Relaxed structures from a DFT study of interstitial O near the interface of SiO2 on Si(110)

They can include metastable forms and reference structures, such as a clean host or a free molecule. Learned potentials proposed many of the starting structures, and made any amorphous part.

A periodic cell (H6O74Si152), relaxed in r2SCAN:
232
Lattice="10.8886 0 0 0 11.5491 0 -0.1241 0.8352 31.0585" pbc="T T T"
Si 1.556 4.097 0.515
Si 1.539 0.322 0.586
Si 7.965 2.16 0.604
Si 8.001 6.087 0.612
Si 2.946 2.204 0.744
Si 2.898 6.047 0.672
Si 1.47 7.901 0.652
Si 2.759 9.872 0.685
Si 6.672 0.209 0.811
Si 6.718 4.138 0.823
Si 6.729 8.043 0.815
Si 8.117 9.931 0.778
Si 9.539 2.2 2.412
Si 0.07 4.112 2.412
Si 9.564 6.038 2.414
Si 0.057 0.304 2.467
Si 0.034 7.96 2.533
Si 9.587 9.915 2.588
Si 5.393 0.246 2.738
Si 4.109 6.04 2.685
Si 5.418 7.996 2.716
Si 4.031 9.888 2.673
Si 4.112 2.207 2.753
Si 5.446 4.124 2.754
Si 8.217 2.196 4.431
Si 1.351 4.108 4.434
Si 8.23 6.035 4.412
Si 1.357 0.3 4.466
Si 2.695 6.039 4.547
Si 1.35 7.965 4.505
Si 6.876 7.972 4.522
Si 8.223 9.908 4.515
Si 6.849 0.271 4.559
Si 2.707 2.206 4.577
Si 6.867 4.121 4.579
Si 2.679 9.902 4.565
Si 9.605 6.01 6.332
Si 0.039 0.309 6.408
Si 9.522 2.194 6.404
Si 0.033 4.089 6.379
Si 0.016 7.968 6.436
Si 5.453 7.97 6.392
Si 9.613 9.936 6.4
Si 5.448 0.278 6.462
Si 4.078 2.203 6.485
Si 5.457 4.121 6.472
Si 4.087 6.041 6.459
Si 4.083 9.899 6.467
Si 7.038 7.97 8.096
Si 8.255 5.99 8.229
Si 8.136 2.197 8.345
Si 8.248 9.954 8.278
Si 1.353 0.27 8.376
Si 6.787 0.257 8.387
Si 2.713 2.2 8.404
Si 1.348 4.125 8.351
Si 6.793 4.14 8.394
Si 2.716 6.052 8.389
Si 1.35 7.969 8.383
Si 2.715 9.889 8.407
O 6.367 7.945 9.568
Si 4.068 2.197 10.323
Si 9.493 2.193 10.272
Si 5.417 4.141 10.329
Si 10.843 4.133 10.276
Si 9.475 6.064 10.256
Si -0.027 7.968 10.308
Si 9.479 9.875 10.291
Si 5.413 11.801 10.323
Si 10.845 11.806 10.301
Si 3.969 6.009 10.386
Si 3.972 9.93 10.407
Si 5.207 7.969 10.695
Si 2.666 2.193 12.231
Si 8.118 2.191 12.198
Si 1.278 4.104 12.233
Si 8.097 6.067 12.199
Si 8.108 9.876 12.231
Si 6.764 11.806 12.243
Si 6.764 4.124 12.252
Si 2.622 6.024 12.292
Si 1.292 7.972 12.275
Si 2.627 9.916 12.327
Si 1.279 11.831 12.261
Si 6.716 7.979 12.473
Si 4.038 2.178 14.139
Si 9.465 2.186 14.123
Si 9.459 6.054 14.118
Si 5.382 4.107 14.169
Si 10.81 4.106 14.15
Si 4.041 6.055 14.178
Si 10.824 7.971 14.206
Si 9.459 9.888 14.167
Si 5.389 11.816 14.161
Si 10.818 11.821 14.189
Si 3.995 9.907 14.265
Si 5.36 7.988 14.361
Si 1.411 4.092 15.98
Si 8.043 6.042 15.998
Si 2.734 2.157 16.081
Si 8.163 2.193 16.054
Si 6.743 4.091 16.085
Si 2.667 6.049 16.063
Si 8.05 9.904 16.065
Si 1.279 11.848 16.13
Si 6.744 11.846 16.08
Si 1.263 7.961 16.172
Si 2.624 9.899 16.209
Si 6.692 7.981 16.284
Si 9.471 5.93 17.82
Si 0.136 4.179 17.887
Si 4.079 2.173 18.031
Si 9.59 2.321 17.955
Si 5.408 4.107 18.042
Si 3.987 5.983 17.996
Si 10.65 7.954 18.025
Si 9.391 9.956 17.966
Si 5.418 11.788 18.023
Si 10.805 11.819 18.07
Si 5.259 7.928 18.201
Si 3.956 9.962 18.187
O 8.533 2.756 19.149
O 8.534 5.515 19.123
H 3.167 2.176 19.215
O 0.968 4.328 19.32
O 3.048 5.96 19.347
O 6.394 11.704 19.35
O 6.321 4.132 19.426
O 8.492 10.071 19.35
O 0.829 11.604 19.427
O 6.058 7.644 19.631
O 3.096 10.268 19.572
Si 7.911 4.142 19.722
Si 1.864 5.328 20.237
Si 0.242 7.918 20.314
Si 7.406 10.839 20.263
Si 1.736 10.652 20.38
O 0.983 6.554 20.818
O 1.018 9.263 20.786
H 9.797 7.946 20.944
Si 6.082 8.182 21.146
O 6.64 9.701 21.12
O 8.282 4.139 21.27
O 8.088 11.88 21.294
O 2.479 4.507 21.473
O 4.596 8.236 21.801
O 1.95 11.458 21.753
O 6.949 7.201 22.119
O 3.116 2.098 22.375
O 4.953 3.995 22.355
Si 3.36 3.691 22.526
Si 8.735 4.615 22.724
Si 7.708 0.845 22.781
O 6.619 2.03 22.765
O 9.185 6.179 22.793
Si 2.095 0.983 22.948
O 9.981 3.739 23.232
Si 8.093 7.279 23.281
O 0.723 1.707 23.411
Si 6.093 3.427 23.373
Si 4.428 8.35 23.408
O 8.401 8.875 23.441
O 9.045 1.294 23.542
O 7.379 4.388 23.603
O 7.022 11.188 23.576
O 3.173 9.271 23.787
Si 10.225 2.306 23.95
O 4.136 6.864 24.004
O 5.8 8.957 24.038
O 2.945 4.057 24.059
Si 7.219 9.729 24.194
O 2.687 11.782 24.26
H 0.342 9.241 24.667
O 0.769 10.1 24.65
O 5.358 3.274 24.819
O 7.833 6.852 24.841
Si 2.372 10.275 24.775
Si 3.914 3.8 25.342
Si 3.625 6.695 25.535
O 10.15 2.54 25.558
O 2.021 6.95 25.622
O 7.594 9.93 25.754
O 10.309 7.168 25.898
O 9.103 4.888 26.116
O 4.022 5.232 26.102
Si 8.832 6.482 26.065
H 6.683 0.717 26.287
O 3.287 2.675 26.298
O 2.865 10.032 26.304
O 4.377 7.851 26.365
Si 9.489 3.439 26.727
Si 0.825 7.026 26.702
Si 6.777 10.895 26.786
O 5.314 10.281 26.983
Si 4.075 9.278 27.069
O 8.15 2.796 27.383
O 8.16 7.046 27.416
O 1.398 1.293 27.556
O 0.893 5.739 27.649
Si 2.672 2.266 27.72
O 1.043 8.287 27.674
O 10.496 3.571 27.993
O 7.501 10.871 28.231
O 9.891 12.02 28.321
O 2.198 3.614 28.493
O 9.714 9.416 28.474
O 3.761 1.467 28.617
Si 0.816 4.45 28.595
O 3.857 8.882 28.626
Si 7.474 3.349 28.749
O 7.403 4.948 28.689
Si 0.566 12.113 28.73
O 5.952 2.831 28.827
Si 7.435 6.547 28.762
O 5.922 7.126 28.836
Si 0.386 9.17 28.838
O 1.138 10.605 28.907
Si 8.963 10.799 28.862
Si 4.786 7.988 29.612
Si 4.834 2.048 29.676
O 8.329 2.906 30.067
O 0.584 4.867 30.141
O 8.321 6.986 30.06
O 0.7 1.329 30.154
O 0.501 8.499 30.303
O 3.809 6.993 30.438
O 5.559 0.886 30.534
O 8.905 10.881 30.47
O 5.569 9.005 30.592
H 3.583 10.701 30.607
O 4.044 3.038 30.682
H 5.63 5.031 30.755

A periodic cell (H6O74Si152), relaxed in HSE06:
232
Lattice="10.8886 0 0 0 11.5491 0 -0.1241 0.8352 31.0585" pbc="T T T"
Si 1.559 4.093 0.529
Si 1.546 0.318 0.617
Si 7.965 2.165 0.633
Si 7.999 6.089 0.629
Si 2.898 6.047 0.684
Si 1.473 7.901 0.675
Si 2.762 9.869 0.719
Si 6.667 0.217 0.833
Si 2.949 2.203 0.769
Si 6.719 4.141 0.849
Si 6.724 8.042 0.832
Si 8.104 9.934 0.793
Si 9.541 2.201 2.434
Si 0.068 4.113 2.423
Si 9.562 6.038 2.428
Si 0.055 0.304 2.486
Si 0.031 7.96 2.548
Si 9.585 9.915 2.596
Si 4.109 6.039 2.699
Si 5.416 7.995 2.733
Si 4.034 9.887 2.7
Si 5.391 0.247 2.761
Si 4.117 2.209 2.773
Si 5.448 4.127 2.777
Si 8.218 2.196 4.446
Si 1.349 4.109 4.443
Si 8.232 6.034 4.424
Si 1.357 0.3 4.479
Si 1.349 7.965 4.516
Si 6.879 7.971 4.531
Si 8.225 9.908 4.524
Si 6.853 0.271 4.574
Si 2.704 2.207 4.589
Si 6.871 4.122 4.596
Si 2.693 6.039 4.556
Si 2.676 9.902 4.583
Si 9.607 6.01 6.34
Si 0.039 0.309 6.417
Si 9.523 2.195 6.414
Si 0.033 4.089 6.385
Si 0.016 7.967 6.444
Si 5.453 7.97 6.395
Si 9.615 9.935 6.405
Si 5.448 0.278 6.47
Si 4.08 2.203 6.49
Si 5.457 4.121 6.481
Si 4.087 6.042 6.463
Si 4.085 9.899 6.476
Si 7.038 7.97 8.096
Si 8.254 5.99 8.232
Si 8.136 2.198 8.347
Si 8.249 9.954 8.279
Si 1.355 0.27 8.378
Si 6.789 0.258 8.39
Si 2.714 2.2 8.405
Si 1.351 4.125 8.352
Si 6.794 4.139 8.397
Si 2.716 6.052 8.39
Si 1.353 7.969 8.385
Si 2.716 9.89 8.411
O 6.359 7.949 9.561
Si 4.07 2.197 10.32
Si 9.496 2.193 10.269
Si 5.417 4.141 10.326
Si 10.845 4.133 10.272
Si 9.479 6.064 10.252
Si -0.025 7.969 10.305
Si 9.483 9.876 10.288
Si -0.042 11.807 10.298
Si 5.415 11.802 10.322
Si 3.971 6.008 10.384
Si 3.974 9.932 10.407
Si 5.207 7.969 10.693
Si 2.666 2.193 12.222
Si 8.12 2.191 12.19
Si 1.281 4.105 12.225
Si 6.768 4.125 12.242
Si 8.1 6.067 12.191
Si 8.112 9.876 12.225
Si 6.769 11.806 12.236
Si 2.622 6.024 12.285
Si 1.296 7.972 12.267
Si 2.628 9.917 12.322
Si 1.282 11.831 12.252
Si 6.723 7.98 12.464
Si 4.042 2.177 14.121
Si 9.47 2.186 14.108
Si 10.813 4.107 14.139
Si 9.464 6.055 14.104
Si 5.391 11.816 14.149
Si 5.382 4.108 14.152
Si 4.045 6.058 14.165
Si 10.828 7.971 14.194
Si 9.463 9.887 14.157
Si 10.82 11.821 14.175
Si 5.364 7.989 14.35
Si 4 9.906 14.254
Si 8.168 2.193 16.035
Si 1.421 4.092 15.96
Si 8.043 6.045 15.976
Si 2.671 6.052 16.048
Si 8.05 9.903 16.049
Si 2.741 2.157 16.059
Si 6.752 4.09 16.056
Si 1.287 11.849 16.108
Si 6.749 11.846 16.062
Si 1.264 7.961 16.157
Si 2.625 9.899 16.191
Si 6.692 7.982 16.274
Si 9.474 5.928 17.792
Si 9.601 2.324 17.928
Si 0.144 4.183 17.863
Si 9.393 9.963 17.948
Si 4.091 2.172 18.001
Si 5.423 4.101 18.007
Si 3.997 5.974 17.976
Si 10.643 7.956 18.002
Si 5.422 11.784 18.002
Si 10.812 11.823 18.043
Si 5.254 7.928 18.192
Si 3.953 9.966 18.168
O 8.556 2.755 19.128
O 8.543 5.506 19.092
H 3.183 2.184 19.184
O 0.969 4.332 19.297
O 3.071 5.922 19.33
O 8.504 10.094 19.333
O 6.389 11.691 19.331
O 6.337 4.119 19.386
O 0.832 11.612 19.399
O 6.042 7.65 19.624
O 3.096 10.287 19.55
Si 7.922 4.136 19.694
Si 1.872 5.321 20.215
Si 7.408 10.842 20.246
Si 0.252 7.918 20.287
Si 1.733 10.662 20.354
O 1.022 9.268 20.742
O 1.008 6.563 20.779
H 9.818 7.937 20.936
Si 6.087 8.184 21.139
O 6.655 9.694 21.099
O 8.281 4.14 21.242
O 8.071 11.886 21.284
O 2.462 4.505 21.465
O 1.922 11.456 21.736
O 4.608 8.243 21.805
O 6.954 7.205 22.112
O 4.927 3.967 22.34
O 3.071 2.095 22.358
Si 3.334 3.679 22.515
Si 8.714 4.606 22.703
Si 7.692 0.833 22.775
O 6.604 2.017 22.768
O 9.172 6.165 22.782
Si 2.06 0.976 22.935
O 9.944 3.72 23.225
Si 8.091 7.27 23.28
O 0.69 1.693 23.408
Si 6.071 3.415 23.358
Si 4.437 8.352 23.409
O 8.406 8.863 23.44
O 9.021 1.277 23.547
O 7.348 4.388 23.565
O 7.01 11.167 23.556
O 3.197 9.29 23.783
Si 10.196 2.294 23.95
O 2.933 4.045 24.049
O 4.115 6.874 24.002
O 5.815 8.934 24.043
Si 7.225 9.719 24.188
O 2.665 11.783 24.244
H 0.376 9.209 24.666
O 0.787 10.073 24.656
O 5.345 3.273 24.806
O 7.847 6.844 24.841
Si 2.384 10.277 24.773
Si 3.903 3.797 25.33
Si 3.614 6.696 25.533
O 10.124 2.537 25.556
O 2.012 6.949 25.639
O 7.608 9.94 25.739
O 10.306 7.153 25.926
O 9.088 4.882 26.128
O 4.013 5.23 26.082
Si 8.828 6.475 26.077
H 6.675 0.715 26.276
O 3.282 2.679 26.297
O 2.893 10.041 26.297
O 4.37 7.844 26.366
Si 9.486 3.439 26.736
Si 0.823 7.029 26.725
Si 6.791 10.895 26.775
O 5.339 10.262 26.982
Si 4.091 9.275 27.067
O 8.161 2.798 27.419
O 8.148 7.037 27.425
O 1.416 1.292 27.587
Si 2.684 2.274 27.726
O 0.904 5.756 27.684
O 1.037 8.296 27.687
O 10.513 3.581 27.981
O 7.526 10.882 28.211
O 9.912 12.02 28.352
O 2.207 3.622 28.49
O 9.723 9.422 28.506
O 3.784 1.49 28.618
Si 0.827 4.452 28.604
O 3.876 8.883 28.625
O 7.411 4.95 28.715
Si 7.487 3.356 28.782
Si 7.434 6.546 28.779
Si 0.585 12.11 28.758
O 5.968 2.841 28.866
O 5.92 7.118 28.854
Si 0.394 9.174 28.86
O 1.152 10.602 28.93
Si 8.97 10.806 28.875
Si 4.787 7.987 29.622
Si 4.839 2.06 29.697
O 8.338 2.921 30.102
O 8.313 6.987 30.078
O 0.719 1.317 30.184
O 0.597 4.848 30.154
O 0.515 8.505 30.322
O 3.8 7.004 30.448
O 8.872 10.888 30.478
O 5.554 0.899 30.56
O 5.57 8.995 30.607
H 3.587 10.699 30.643
O 4.034 3.039 30.699
H 5.628 5.028 30.783

A periodic cell (H6O74Si152, charge +1, net moment 1 μB), relaxed in HSE06:
232
Lattice="10.8886 0 0 0 11.5491 0 -0.1241 0.8352 31.0585" pbc="T T T"
Si 1.561 4.088 0.518
Si 1.549 0.314 0.605
Si 7.969 2.159 0.623
Si 8.002 6.085 0.62
Si 2.903 6.041 0.675
Si 1.476 7.897 0.663
Si 2.766 9.863 0.708
Si 6.667 0.214 0.826
Si 2.954 2.199 0.759
Si 6.722 4.138 0.842
Si 6.725 8.04 0.825
Si 8.108 9.931 0.783
Si 9.542 2.198 2.426
Si 0.073 4.106 2.413
Si 9.565 6.035 2.421
Si 0.06 0.297 2.477
Si 0.036 7.953 2.539
Si 9.588 9.912 2.589
Si 4.111 6.038 2.692
Si 5.422 7.989 2.731
Si 4.034 9.884 2.692
Si 5.393 0.24 2.756
Si 4.119 2.208 2.767
Si 5.453 4.12 2.77
Si 8.222 2.189 4.435
Si 1.35 4.108 4.434
Si 8.237 6.028 4.415
Si 1.359 0.299 4.47
Si 2.698 6.031 4.55
Si 1.349 7.964 4.509
Si 6.879 7.97 4.532
Si 8.229 9.901 4.516
Si 6.853 0.27 4.57
Si 2.71 2.2 4.584
Si 6.872 4.122 4.593
Si 2.681 9.894 4.578
Si 9.608 6.008 6.335
Si 0.045 0.302 6.41
Si 9.523 2.195 6.407
Si 0.039 4.08 6.378
Si 0.021 7.959 6.438
Si 5.455 7.963 6.397
Si 9.616 9.937 6.402
Si 5.452 0.271 6.467
Si 4.08 2.203 6.489
Si 5.461 4.114 6.478
Si 4.085 6.042 6.462
Si 4.083 9.899 6.476
Si 7.039 7.968 8.099
Si 8.259 5.982 8.228
Si 8.141 2.19 8.342
Si 1.348 4.127 8.35
Si 8.254 9.946 8.277
Si 1.351 0.274 8.378
Si 6.787 0.259 8.391
Si 2.716 2.194 8.404
Si 6.794 4.141 8.397
Si 2.717 6.047 8.388
Si 1.348 7.974 8.386
Si 2.717 9.886 8.411
O 6.368 7.943 9.567
Si 4.066 2.202 10.323
Si 9.492 2.198 10.271
Si -0.042 4.129 10.272
Si 5.418 4.137 10.325
Si 9.475 6.068 10.254
Si -0.025 7.966 10.308
Si 9.478 9.881 10.293
Si -0.042 11.804 10.301
Si 5.415 11.798 10.323
Si 3.967 6.014 10.386
Si 3.969 9.935 10.412
Si 5.21 7.968 10.693
Si 2.665 2.191 12.226
Si 8.118 2.191 12.193
Si 1.276 4.109 12.23
Si 6.762 4.13 12.247
Si 8.098 6.066 12.19
Si 8.11 9.876 12.23
Si 6.762 11.812 12.242
Si 2.621 6.023 12.287
Si 1.29 7.978 12.273
Si 2.625 9.917 12.327
Si 1.276 11.837 12.258
Si 6.719 7.986 12.47
Si 4.036 2.183 14.129
Si 9.464 2.192 14.113
Si 10.809 4.109 14.143
Si 9.457 6.061 14.109
Si 5.379 4.109 14.158
Si 4.039 6.063 14.171
Si 10.824 7.972 14.199
Si 9.457 9.894 14.164
Si 5.388 11.815 14.157
Si 10.817 11.823 14.182
Si 3.993 9.911 14.262
Si 5.362 7.989 14.354
Si 8.163 2.196 16.04
Si 1.414 4.098 15.965
Si 8.037 6.047 15.978
Si 2.737 2.159 16.068
Si 6.745 4.095 16.065
Si 2.666 6.055 16.053
Si 8.046 9.904 16.055
Si 1.281 11.854 16.115
Si 6.744 11.851 16.07
Si 1.257 7.966 16.166
Si 2.62 9.902 16.198
Si 6.687 7.986 16.281
Si 9.468 5.933 17.796
Si 9.595 2.328 17.936
Si 0.139 4.186 17.872
Si 4.085 2.175 18.011
Si 5.415 4.105 18.02
Si 3.99 5.979 17.984
Si 10.638 7.957 18.01
Si 9.389 9.966 17.956
Si 5.417 11.786 18.011
Si 10.807 11.825 18.053
Si 5.249 7.931 18.201
Si 3.949 9.968 18.176
O 8.541 2.76 19.124
O 8.53 5.51 19.087
H 3.172 2.182 19.189
O 0.966 4.337 19.3
O 3.057 5.933 19.329
O 8.496 10.094 19.334
O 6.39 11.697 19.331
O 6.329 4.125 19.394
O 0.831 11.615 19.401
O 6.042 7.654 19.625
O 3.089 10.286 19.551
Si 7.916 4.141 19.701
Si 1.867 5.325 20.225
Si 0.244 7.92 20.299
Si 7.404 10.845 20.253
Si 1.729 10.664 20.363
O 1.015 9.271 20.745
O 0.998 6.564 20.785
H 9.805 7.941 20.934
Si 6.084 8.186 21.144
O 6.647 9.698 21.098
O 8.291 4.145 21.242
O 8.073 11.889 21.284
O 2.466 4.507 21.465
O 1.924 11.459 21.739
O 4.604 8.243 21.804
O 6.956 7.208 22.11
O 4.931 3.97 22.339
O 3.076 2.096 22.354
Si 3.339 3.681 22.517
Si 8.719 4.612 22.706
Si 7.696 0.838 22.776
O 6.61 2.022 22.764
O 9.175 6.171 22.781
Si 2.067 0.98 22.939
O 9.949 3.724 23.226
Si 8.092 7.274 23.28
O 0.696 1.698 23.407
Si 6.076 3.419 23.357
Si 4.435 8.354 23.409
O 8.404 8.866 23.44
O 9.027 1.28 23.544
O 7.352 4.393 23.563
O 7.012 11.172 23.556
O 3.193 9.29 23.783
Si 10.202 2.296 23.948
O 4.119 6.875 24.002
O 5.813 8.939 24.039
O 2.937 4.045 24.05
Si 7.224 9.723 24.188
O 2.671 11.786 24.246
H 0.375 9.218 24.649
O 0.786 10.081 24.66
O 5.35 3.274 24.805
O 7.847 6.845 24.84
Si 2.384 10.281 24.773
Si 3.909 3.798 25.33
Si 3.618 6.696 25.533
O 10.13 2.536 25.554
O 2.016 6.947 25.636
O 7.603 9.942 25.74
O 10.309 7.15 25.923
O 9.088 4.881 26.125
O 4.019 5.23 26.083
Si 8.83 6.473 26.072
H 6.669 0.718 26.281
O 3.288 2.68 26.298
O 2.892 10.042 26.297
O 4.372 7.844 26.368
Si 9.49 3.438 26.73
Si 0.827 7.027 26.719
Si 6.786 10.897 26.776
O 5.337 10.262 26.994
Si 4.089 9.275 27.066
O 8.164 2.797 27.414
O 8.153 7.034 27.423
O 1.42 1.288 27.583
Si 2.687 2.272 27.722
O 0.91 5.756 27.684
O 1.04 8.294 27.683
O 10.514 3.58 27.979
O 7.525 10.883 28.213
O 9.915 12.018 28.347
O 2.208 3.616 28.495
O 9.723 9.419 28.508
O 3.784 1.486 28.62
Si 0.829 4.449 28.596
O 3.872 8.879 28.626
O 7.414 4.948 28.725
Si 0.587 12.106 28.75
Si 7.493 3.353 28.775
Si 7.438 6.544 28.773
O 5.975 2.835 28.868
O 5.926 7.117 28.856
Si 0.395 9.171 28.853
O 1.152 10.599 28.936
Si 8.971 10.805 28.868
Si 4.788 7.983 29.615
Si 4.843 2.055 29.691
O 8.344 2.916 30.099
O 8.317 6.988 30.075
O 0.719 1.314 30.18
O 0.597 4.844 30.151
O 0.518 8.498 30.317
O 3.806 6.995 30.445
O 8.877 10.891 30.474
O 5.553 0.892 30.56
O 5.564 8.989 30.611
H 3.597 10.697 30.637
O 4.046 3.036 30.701
H 5.625 5.021 30.782
